DFT results

DFT-r2SCAN run on LiGa3O2N2 (#26) finished: average electron effective mass = 0.28 m_e
r2SCAN+rVV10 run on GaVI2Br (#63) finished: average electron effective mass = 0.86 m_e
HSE06 with spin-orbit coupling where it matters, over all directions run on CdAs2O6 (#162) finished: average electron effective mass = 0.30 m_e
r2SCAN+rVV10 run on Li3BiMg2O6 (#70) finished: average electron effective mass = 0.67 m_e
r2SCAN+rVV10 run on Cs2AgNbS4 (#70) finished: average electron effective mass = 3.71 m_e
HSE06 with spin-orbit coupling where it matters, over all directions run on Mg4Sb2O9 (#165), carriers: electrons finished: average electron effective mass = 0.37 m_e
HSE06 with spin-orbit coupling where it matters, over all directions run on Fe11Ti(PO4)8 (#2), carriers: electrons (remark: without spin-orbit coupling) finished: average electron effective mass = 23.06 m_e
r2SCAN, without spin-orbit coupling, over all directions run on BiInO3 (#33) finished: average electron effective mass = 1.22 m_e
HSE06 with spin-orbit coupling where it matters, over all directions run on Mg2ZnO3 (#139) finished: average electron effective mass = 0.32 m_e
HSE06 with spin-orbit coupling where it matters, over all directions run on MgGa2GeN4 (I-42m) finished: average electron effective mass = 0.23 m_e
r2SCAN+rVV10 run on GeAs2O7 (#2) finished: average electron effective mass = 0.45 m_e
r2SCAN+rVV10 run on Cs3K(TeO3)2 (#150) finished: average electron effective mass = 1.85 m_e
r2SCAN+rVV10 run on CsPrTeCl2 (#62) finished: average electron effective mass = 0.82 m_e
HSE06 with spin-orbit coupling where it matters, over all directions run on TeO2 (#206), carriers: electrons finished: average electron effective mass = 0.42 m_e
HSE06 with spin-orbit coupling where it matters, over all directions run on GaAsO4 (#82) finished: average electron effective mass = 0.51 m_e
DFT-r2SCAN run on Bi2GeO5 (Cmc21) finished: average electron effective mass = 0.64 m_e